First-principles data

We ran r2SCAN on AsCuMg(11-20) surface (P3m1) (4.1 Å film) and found that its calculated band gap is 0.9 eV.
We ran HSE06+D3 on At$_2$Cd (R-3m) and found that its calculated band gap is 2.2 eV.
We ran evGW0@r²SCAN on ordered In$_{0.25}$Al$_{0.75}$P (Pmm2) and found that its calculated band gap is 2.3 eV.
We ran r²SCAN+SOC on the (11-20) surface of Y3C (R-3m) (8.9 Å film) and found that its calculated band gap is 0.0 eV.